First-principles data

Calculations on Sr2TiSnO6 [C2/m] with r2SCAN yield an electronic permittivity of 4.54, an ionic permittivity of 24.6, a refractive index of 2.13, a birefringence of 0.012, a reflectance below the gap of 0.130 and an electronic polarisability of 16.3 Å³ per formula unit.
Calculations on Sb2TeS2 [C2/m] with r²SCAN and r²SCAN+rVV10 yield an electronic permittivity of 11.8, an ionic permittivity of 28.1, a refractive index of 3.44, a birefringence of 1.623, a reflectance below the gap of 0.302 and an electronic polarisability of 28.2 Å³ per formula unit.
With HSE06, we obtain for LaAuO2 [Immm] an electronic permittivity of 4.86, a refractive index of 2.20, a birefringence of 0.304, a reflectance below the gap of 0.141 and an electronic polarisability of 10.1 Å³ per formula unit.
With r2SCAN, we obtain for type-II clathrate Ge an electronic permittivity of 11.6, an ionic permittivity of 0.01, a refractive index of 3.40, a birefringence of 0.000, a reflectance below the gap of 0.298 and an electronic polarisability of 4.85 Å³ per formula unit. When Ge (diamond, Fd-3m) is measured, the electronic permittivity is 16.5 (at 2500 nm, 290 K, at 2.5 um, not long-wavelength limit) and the refractive index is 4 (298 K).
With r²SCAN+U and PBEsol+U, we obtain for NbZr3Cr4F24 [Pm] (remark: has imaginary modes) an electronic permittivity of 2.35, a refractive index of 1.53, a birefringence of 0.009, a reflectance below the gap of 0.044, an electronic polarisability of 40.5 Å³ per formula unit and a highest polar longitudinal frequency of 647 cm-1.
With HSE06, we obtain for BiAgSrBa [F-43m] an electronic permittivity of 30.3, a refractive index of 5.50, a birefringence of 0.000, a reflectance below the gap of 0.479 and an electronic polarisability of 29.5 Å³ per formula unit.
Calculations on Cs2I4O11 [P63] with r2SCAN (remark: has imaginary modes) yield an electronic permittivity of 3.59, a refractive index of 1.90, a birefringence of 0.117, a reflectance below the gap of 0.096, an electronic polarisability of 35.5 Å³ per formula unit and a highest polar longitudinal frequency of 848 cm-1.
Calculations on wurtzite-stannite CdCu2SiSe4 with r2SCAN yield an electronic permittivity of 8.15, an ionic permittivity of 2.47, a refractive index of 2.85, a birefringence of 0.077, a reflectance below the gap of 0.231 and an electronic polarisability of 30.1 Å³ per formula unit.